Computed values

cubic Mo (Im-3m), +3% [111] uniaxial strain by r²SCAN -> in-plane ρλ product 6.376 10⁻¹⁶ Ω m², ρ0 × λ (∥ c) 6.258 10⁻¹⁶ Ω m², E_strain 11.39 meV atom⁻¹, uniaxial stress (tension positive) 7.052 GPa
D022 TaAl3 (I4/mmm) by PBE+rVV10L -> in-plane ρλ product 55.69 10⁻¹⁶ Ω m², ρ0 × λ (∥ c) 38.17 10⁻¹⁶ Ω m²
rhombohedral Hf2CN (R3m) by GGA-PBEsol -> in-plane ρλ product 15.54 10⁻¹⁶ Ω m², ρ0 × λ (∥ c) 14.76 10⁻¹⁶ Ω m²
tetragonal Al3Ti (I4/mmm), at the lattice parameters of VAl3 by GGA-PBEsol -> in-plane ρλ product 13.38 10⁻¹⁶ Ω m², ρ0 × λ (∥ c) 14.17 10⁻¹⁶ Ω m²